DFT results

HSE06 predicts that C on O's site next to interstitial F in monoclinic HfO2 in P21/c (charge 0, spin 1/2, on the O site with 3 Hf at a mean 2.08 Å, about C1 symmetry, nucleus: O with 3 Hf at 2.02 to 2.11 Å, 2.69 Å from the atom with the most spin) (remark: a lower, rearranged state exists) has a ¹⁷O HFC principal value A_ii (lowest in magnitude) of -5.94 MHz, a ¹⁷O HFC principal value A_ii (second largest in magnitude) of -6.09 MHz, a ¹⁷O principal hyperfine coupling constant (largest in magnitude) of -14.4 MHz and a core spin-polarisation contribution to A_iso(¹⁷O) of 1.99 MHz.
HSE06 on r2SCAN geometries (VASP) gives B_In at the ISF on the (111) plane in indium arsenide (InAs) in F-43m (q = 0, with respect to the same defect in the bulk) (remark: not checked against measurements) a relative energy of the site with local hexagonal stacking 0.4 Å from the fault midplane on the cation-face side of 0.027 eV, a relative energy of the site in a hexagonally stacked layer 3.1 Å from the fault centre towards the anion-terminated face of 0.051 eV and an E_seg (cubic stacking, 4.0 Å from the fault midplane toward the cation face) of -0.018 eV.
RPBE//rev-vdW-DF2 predicts that the reaction CH2CH* → C2H2* + H* on Rh(111) (remark: not checked against measurements) has a reaction energy with each species adsorbed separately of -0.35 eV.
r2SCAN-D4//ωB97X-D3(BJ) predicts that dissociative electron attachment to gas-phase MoCl5(NH2) yielding Cl⁻ and MoCl4(NH2) (remark: not checked against measurements) has a thermodynamic threshold (T = 0 K) of -2.14 eV.